Computed values

CaAu5 in F-43m; CHGNet 0.3.0 (machine-learned potential); mean atomic volume 20.4 Å3/atom
VWO5 in I4mm; revPBE; mean atomic volume 17.1 Å3/atom
Mg2PtSi in P63/mmc; DFT (LDA); density of states within about 0.2 eV of the Fermi energy 0.225 states/eV per atom
LiPt7 in Fm-3m; RPBE; calculated band gap 0.00 eV